Computed values

Formula & Space group & Theory & Calculated band-gap energy [eV] & lab value \\
\hline
wurtzite-stannite CdLi$_{2}$GeS$_{4}$ & - & G0W0 with spin-orbit coupling & 4.08 & optical gap 3.1 eV (diffuse-reflectance spectroscopy) \\
Hg$_{5}$Sr & P6/mmm & r2SCAN meta-GGA & 0.00 & - \\
AuCsO$_{2}$ & Cmcm & HSE06 hybrid DFT & 3.39 & - \\
CaCl$_{2}$ & I4$_{1}$/amd & HSE06 hybrid DFT & 7.03 & CaCl2 (Pnnm): band gap 10.5 eV (single crystal, XPS and quantum yield) \\
OsTc$_{2}$Ta$_{2}$Zr & Pmma & r2SCAN meta-GGA & 0.00 & - \\
CuTe$_{2}$Br & P2$_{1}$/c & r2SCAN+rVV10 & 0.70 & optical gap 1.2 eV (single crystal, 298 K, spectral reflectance) \\
Sn$_{2}$MgCaSr$_{2}$ & P4$_{2}$/nmc & HSE06 hybrid DFT & 0.68 & - \\
CsH$_{3}$P$_{2}$O$_{6}$ & P-1 & HSE06 hybrid DFT & 7.28 & - \\